Simulation summary

monoclinic hafnium dioxide (P2<sub>1</sub>/c, no. 14), vacant Hf site, q = -1, S = 1/2, approximately C1 symmetry by r²SCAN on HSE06 geometries (remark: the state is in doubt) => net spin on all the Hf atoms 0.00 electrons, net spin on all the O atoms 1.00 electrons